Calculated properties

r2SCAN+rVV10 predicts that Ca$_{2}$GaSbSe$_{5}$ (Cmc2$_{1}$) has an electron band mass of 0.25 m_e.

r2SCAN+rVV10 predicts that In$_{2}$PaI$_{4}$Cl$_{2}$ (C2/m) has an electron band mass of 5.10 m_e.

r²SCAN gives RbZn2(SeO3)2(OH) (P-1) an electron band mass of 2.60 m_e.

r2SCAN+rVV10 predicts that Al$_{2}$AmTe$_{4}$ (P4/nbm) has an electron band mass of 0.25 m_e.